Simulation summary

* AgAl in P-6m2, #187, +0.8% biaxial strain parallel to (0001): LDA unit-cell edge length a 2.920 Å, lattice parameter c 4.299 Å, calculated density 7.051 g/cm^3, mean NN distance 2.732 Å, shortest bond length from Ag to its first coordination sphere 2.732 Å, distance from Ag to its farthest first-shell neighbor 2.920 Å
* Li4ZnCd3As4 in P-43m, #215, P = 6 GPa: PBE unit-cell edge length a 6.044 Å, calculated density 5.490 g/cm^3, mean NN distance 2.583 Å, shortest bond length from Zn to its first coordination sphere 2.512 Å, distance from Zn to its farthest first-shell neighbor 2.512 Å, ΔV/V0 -9.477 %
* alpha-cristobalite GeO2 in P41212, +1% uniaxial strain along [110]: PBEsol unit-cell edge length a 4.998 Å, lattice parameter c 7.172 Å, calculated density 3.880 g/cm^3, mean NN distance 1.753 Å, shortest bond length from Ge to its first coordination sphere 1.753 Å, distance from Ge to its farthest first-shell neighbor 1.756 Å; vs expt.: unstrained GeO2 (amorphous): density = 3.62 g/cm³; unstrained GeO2 (α-cristobalite type, P41212): a = 4.99, c = 7.06 Å
* Cr2Te3 in P-31c, #163, +1% biaxial strain parallel to (0001): PBEsol unit-cell edge length a 6.830 Å, lattice parameter c 11.84 Å, calculated density 6.761 g/cm^3, mean NN distance 2.690 Å, shortest bond length from Te to its first coordination sphere 2.686 Å, distance from Te to its farthest first-shell neighbor 2.752 Å; vs expt.: unstrained Cr2Te3 (P-31c): density = 7 g/cm³; unstrained Cr2Te3 (trigonal Cr2S3 type, P-31c): a = 6.787, c = 12.059 Å (first of three samples)
* YSc2AlN4 in I-4m2, -1.5% biaxial strain in the (001) plane: PBEsol unit-cell edge length a 4.476 Å, lattice parameter c 8.980 Å, calculated density 4.834 g/cm^3, mean NN distance 2.182 Å, shortest bond length from Sc to its first coordination sphere 2.175 Å, distance from Sc to its farthest first-shell neighbor 2.339 Å
* Zn2As2O7 in C2/m: r2SCAN unit-cell edge length a 6.652 Å, unit-cell edge length b 8.482 Å, lattice parameter c 4.807 Å, calculated density 4.963 g/cm^3, mean NN distance 1.750 Å, conventional-cell β 104.3 deg
* Zr4Al2CN in P-3m1, #164: PBEsol unit-cell edge length a 3.263 Å, lattice parameter c 14.36 Å, calculated density 5.579 g/cm^3, mean NN distance 2.444 Å
* Ni2BiBr in P-6m2, #187, P = 10 GPa: PBEsol unit-cell edge length a 3.876 Å, lattice parameter c 5.059 Å, calculated density 10.25 g/cm^3, mean NN distance 2.513 Å, mean distance d_avg of the 6 nearest atoms from the Bi site 2.589 Å
* Sc2InAlN4 in Cm, #8, P = 10 GPa: PBE unit-cell edge length a 10.34 Å, unit-cell edge length b 3.113 Å, lattice parameter c 5.364 Å, calculated density 5.614 g/cm^3, mean NN distance 2.139 Å, shortest bond length from N to its first coordination sphere 2.080 Å
* In8TeSeS6 in Cm, #8, -1% biaxial strain parallel to (010): PBE unit-cell edge length a 9.952 Å, unit-cell edge length b 8.189 Å, lattice parameter c 11.75 Å, calculated density 5.000 g/cm^3, mean NN distance 2.572 Å, shortest bond length from Se to its first coordination sphere 2.659 Å
* RuRh3Co2 in C2/m, +2.4% biaxial strain in the (001) plane: PBEsol unit-cell edge length a 4.648 Å, unit-cell edge length b 8.021 Å, lattice parameter c 4.446 Å, calculated density 11.27 g/cm^3, mean NN distance 2.586 Å, shortest bond length from Ru to its first coordination sphere 2.571 Å
* rocksalt InN in Fm-3m, #225: PBE unit-cell edge length a 4.708 Å, calculated density 8.198 g/cm^3, mean NN distance 2.354 Å, shortest bond length from N to its first coordination sphere 2.354 Å, distance from N to its farthest first-shell neighbor 2.354 Å; vs expt.: InN (P63mc): density = 6.81 g/cm³ (298 K)